DFT results

formula  symmetry  system  method  electron affinity (EA) [eV]
KAg2VO4 (100) surface  I-42m  film thickness 5.8 Å  GGA-PBEsol  4.19